{"formula": "B2 PdAl", "sg": "Pm3̄m, cubic", "xc": "r2SCAN", "lattice constant a [Å]": 3.051, "density [g/cm³]": 7.799, "mean distance to the nearest neighbour [Å]": 2.642, "measured": "a = 3.036 Å (β), density = 7.812 g/cm³ (cubic, phase stable above 1128 K, X-ray)"}
{"formula": "6H-zinc(II) sulfide", "sg": "P6₃mc, hexagonal", "xc": "r2SCAN", "lattice constant a [Å]": 3.809, "lattice constant c [Å]": 18.69, "density [g/cm³]": 4.134, "mean distance to the nearest neighbour [Å]": 2.333, "shortest distance from S to its first shell of neighbours [Å]": 2.333, "longest distance from S to its first shell of neighbours [Å]": 2.338, "measured": "a = 3.82, c = 18.71 Å (6H), density = 4.099 g/cm³ (6H)"}
{"formula": "Be₂SnSiAs₄", "sg": "I4̄, tetragonal", "xc": "HSE06", "lattice constant a [Å]": 5.464, "lattice constant c [Å]": 10.96, "density [g/cm³]": 4.715, "mean distance to the nearest neighbour [Å]": 2.313, "shortest distance from Si to its first shell of neighbours [Å]": 2.380, "longest distance from Si to its first shell of neighbours [Å]": 2.380}
{"formula": "ScZrGa₄", "sg": "F4̄3m, cubic", "xc": "r2SCAN", "lattice constant a [Å]": 7.427, "density [g/cm³]": 6.731, "mean distance to the nearest neighbour [Å]": 2.777}
{"formula": "Cs₂PbBr₄", "sg": "C2/m, monoclinic", "case": "+2% biaxial strain in the (010) plane", "xc": "r2SCAN", "lattice constant a [Å]": 14.29, "lattice constant b [Å]": 4.559, "lattice constant c [Å]": 9.794, "density [g/cm³]": 4.543, "mean distance to the nearest neighbour [Å]": 3.241, "shortest distance from Pb to its first shell of neighbours [Å]": 3.052}
{"formula": "HfTiSe2Te2", "sg": "P-3m1", "case": "+0.5% uniaxial strain along [11-20]", "xc": "r2SCAN+D3(BJ)", "lattice constant a [Å]": 3.752, "lattice constant c [Å]": 12.73, "density [g/cm³]": 6.824, "mean distance to the nearest neighbour [Å]": 2.719, "shortest distance from Hf to its first shell of neighbours [Å]": 2.842, "longest distance from Hf to its first shell of neighbours [Å]": 2.845}
{"formula": "MgPt₂In", "sg": "I4/mmm, tetragonal", "xc": "r2SCAN", "lattice constant a [Å]": 4.183, "lattice constant c [Å]": 7.537, "density [g/cm³]": 13.33, "mean distance to the nearest neighbour [Å]": 2.815, "shortest distance from Mg to its first shell of neighbours [Å]": 2.815, "longest distance from Mg to its first shell of neighbours [Å]": 2.958}
{"formula": "MgYAl₄", "sg": "Immm, orthorhombic", "xc": "PBEsol", "lattice constant a [Å]": 4.475, "lattice constant b [Å]": 6.448, "lattice constant c [Å]": 8.096, "density [g/cm³]": 3.144, "mean distance to the nearest neighbour [Å]": 2.777, "measured": "MgYAl4 (MgZn2 type, P63/mmc): density = 3.48 g/cm³ (X-ray density, X-ray diffraction)"}
{"formula": "SrLaAg₂Ga₂", "sg": "P3̄m1, trigonal", "case": "-1.2% uniaxial strain along [11-20]", "xc": "r2SCAN", "remark": "doubtful: the k-mesh, or the interpolation on it, may be too coarse", "lattice constant a [Å]": 4.620, "lattice constant c [Å]": 8.255, "longest distance from Sr to its first shell of neighbours [Å]": 4.128, "mean transverse strain [%]": 0.631}
{"formula": "TiMo₃S₂Se₆", "sg": "P3m1, trigonal", "case": "-3% biaxial strain in the (0001) plane", "xc": "r2SCAN+D3(BJ)", "lattice constant a [Å]": 3.206, "lattice constant c [Å]": 25.84, "density [g/cm³]": 6.306, "mean distance to the nearest neighbour [Å]": 2.469, "shortest distance from Ti to its first shell of neighbours [Å]": 2.493, "longest distance from Ti to its first shell of neighbours [Å]": 2.498}
{"formula": "Be2Sn2PAs3", "sg": "C2", "case": "-1.5% biaxial strain in the (001) plane", "xc": "HSE06", "lattice constant a [Å]": 12.26, "lattice constant b [Å]": 5.466, "lattice constant c [Å]": 5.589, "density [g/cm³]": 5.044, "mean distance to the nearest neighbour [Å]": 2.287, "shortest distance from Be to its first shell of neighbours [Å]": 2.163}
{"formula": "Mg₂CdZnTe₄", "sg": "P4̄m2, tetragonal", "case": "at 6 GPa", "xc": "r2SCAN", "lattice constant a [Å]": 4.346, "lattice constant c [Å]": 12.39, "density [g/cm³]": 5.228, "mean distance to the nearest neighbour [Å]": 2.650, "shortest distance from Cd to its first shell of neighbours [Å]": 2.730, "longest distance from Cd to its first shell of neighbours [Å]": 2.730}